Calculated properties

| crystal | space group | system | functional | remark | result | measured |
|---|---|---|---|---|---|---|
| CsK2HSe2O8 | Cm | - | r²SCAN | doubtful: the cell and its end members may not have kept one structure | excess enthalpy over a mechanical mixture of C2/m Cs3HSe2O8 and C2/m K3HSe2O8 10.17 meV atom⁻¹ | - |
| ordered CaIrGa0.5Al0.5(001) | C2/c | d_slab = 8.3 Å | MACE-MPA-0 (machine-learned potential) | - | E_surf 1.0 J m⁻² | - |
| ordered In0.5Al0.5P0.75As0.25(11-20) | P3m1 | d_slab = 4.0 Å | sX-LDA | - | VBM depth below vacuum 6.1 eV | - |
| GeSbTe | Pnna | two-dimensional structure, 2L | rVV10 | - | cleavage energy 0.4 J m⁻² | - |
| Ag2TeS3 | Cc | Cd substituting for Ag (site 1 of 2), 1 in 12 | r²SCAN | - | lattice constant a 6.818 Å; cell length b 11.66 Å; unit-cell parameter c 7.899 Å; average distance from the impurity site to the 4 nearest atoms 2.600 Å; change in cell volume per atom -0.691 % | - |
| Cd2CaSbBr3 | P4/mmm | - | LDA | doubtful: the cell and its end members may not have kept one structure | excess enthalpy over a mechanical mixture of Pm-3m Ca3SbBr3 and Pm-3m Cd3SbBr3 -3.898 meV atom⁻¹ | - |
| Ta3Hf2Ge4 | P2_1/c | neutral Ge_Ta (14-fold site), 36-atom supercell | LDA | - | electronic DOS in a window of about ±0.4 eV centered on the Fermi energy 0.385 states/eV per atom | - |
| Ti2Fe3As2 | R3m | Y substituting for Ti (13-fold site), 25% Y | r²SCAN | doubtful: the moment doesn't fit the electron count, so bands are partly filled on this k-mesh | net spin magnetisation per cell 8.562 μB; maximum local spin moment 2.643 μB | - |
| CaSnO3 | R-3 | Cd substituting for Sn, 1 in 6 | rev-vdW-DF2 | - | net spin magnetisation per cell 2 μB; maximum local spin moment 0.270 μB | - |
| ordered Cd0.25Hg0.25Zn0.5S | I-4 | - | r²SCAN | - | lattice constant a 5.675 Å; unit-cell parameter c 11.13 Å | - |
| Y8Si5As | I-4 | - | r²SCAN | - | lattice constant a 8.776 Å; unit-cell parameter c 8.783 Å | - |
| ordered Pd2PtAl0.5In0.5 | I4/mmm | - | HSE | - | aggregate shear-wave velocity VS 2.102 km/s; elastic-constant Debye temperature TD 283.9 K | - |
| PdPbBa2O4 | I4/mmm | - | GGA-PBEsol | - | mean atomic volume 17 Å³ per atom | - |
| BiSn3Cu2Au2 | P3m1 | neutral Cu_Au (next to 3 Bi, 2 Cu and 3 Sn), 32-atom supercell | r²SCAN | - | average outward breathing displacement of the defect's nearest neighbours -0.080 Å; maximum host-atom displacement 0.115 Å | - |
| Ir2Ti(100) | Cmmm | d_slab = 7.7 Å | vdW-DF | - | calculated band gap 0.0 eV | - |
| beta-gallium(II) sulfide | P6_3/mmc | - | evGW0@r²SCAN | - | calculated widest band gap in the vicinity of the Fermi level 2.728 eV; calculated ε(lowest unoccupied) − ε(highest occupied) 2.728 eV | band gap = 2.5 eV |
| SnHfS3Se | P-1 | Br_Se, on 1 of 4 sublattice sites | r²SCAN+D3(BJ)-ATM | - | substitution energy E_sub -0.1 eV | - |
| TiInO2 | C2/m | - | r²SCAN | - | electronic DOS in a window of about ±0.4 eV centered on the Fermi energy 0.591 states/eV per atom; Voigt–Reuss–Hill shear modulus 54.01 GPa; Hill-averaged Young's modulus 143.4 GPa; polycrystalline Poisson's ratio ν (Hill average) 0.328; longitudinal sound velocity vl (polycrystalline) 6.108 km/s; aggregate shear-wave velocity VS 3.092 km/s | - |
| ordered W0.875Mo0.125 | Im-3m | neutral V_W (next to 2 Mo and 6 W), 32-atom supercell | GGA-PBEsol | - | electronic DOS in a window of about ±0.4 eV centered on the Fermi energy 0.494 states/eV per atom | - |
| ZnSrAsF | - | slab cut parallel to the (100) plane, thickness ~8 Å, Bi replacing the outermost As atoms | r²SCAN | - | VBM depth below vacuum 2.9 eV | - |
| Ga5AlP3Sb3 | Pmm2 | neutral P vacancy (site 2 of 3), 24-atom cell, from the pure elements | PET-OMat-S (machine-learned potential) | - | energy of formation 2.8 eV | - |
| Ba2CuBiO6 | I4/mmm | neutral O vacancy (site 1 of 2), 40-atom cell | GGA-PBEsol | doubtful | net spin magnetisation per cell 0.370 μB; maximum local spin moment 0.153 μB | - |
| ordered Ga0.25Al0.75Sb | P3m1 | neutral V_Sb (site 1 of 4), 32-atom simulation cell, with respect to the elemental phases | vdW-DF2 | doubtful: it includes the strain energy of another functional's geometry | energy of formation 2.2 eV | - |
| BaScCuSe3 | P21/m | (010) surface, 6.0 Å film | HSE | - | calculated band gap 1.8 eV | - |
| LiZnCl3 | - | neutral Cl vacancy (2-fold site) in a sheet, 40-atom cell | HSE | - | calculated widest band gap in the vicinity of the Fermi level 2.338 eV; calculated ε(lowest unoccupied) − ε(highest occupied) 1.730 eV; net spin magnetisation per cell 1 μB; maximum local spin moment 0.106 μB | - |
| Zr6HfSc | P-6m2 | neutral Zr_i, 24-atom supercell | HSE | - | electronic DOS in a window of about ±0.4 eV centered on the Fermi energy 0.749 states/eV per atom | - |
| AgCuCd2Ti8 | Pmm2 | - | r²SCAN | - | electronic DOS in a window of about ±0.4 eV centered on the Fermi energy 0.880 states/eV per atom | - |
| GaAl5 | P-6m2 | Cu substituting for Ga, 1 in 4 | r²SCAN+D3(BJ) | doubtful | electronic DOS in a window of about ±0.4 eV centered on the Fermi energy 0.328 states/eV per atom | - |
| Pt2B | P6_3/mmc | vanadium incorporated on the platinum sublattice, on 1 of 16 sublattice sites | r²SCAN | - | electronic DOS in a window of about ±0.4 eV centered on the Fermi energy 0.564 states/eV per atom; net spin magnetisation per cell 0.000 μB; maximum local spin moment 0.000 μB | - |
| UVC2 | Pnma | (100) surface, 5.5 Å film | PBEsol+SOC | - | net magnetic moment μ 0.2 μB per atom | - |
| MgZrRh | P4/nmm | Ag substituting for Mg, 1 in 18 | TM | - | electronic DOS in a window of about ±0.4 eV centered on the Fermi energy 0.641 states/eV per atom | - |
| In2CuNb | P4/mmm | - | HSE | - | electronic DOS in a window of about ±0.4 eV centered on the Fermi energy 0.204 states/eV per atom | - |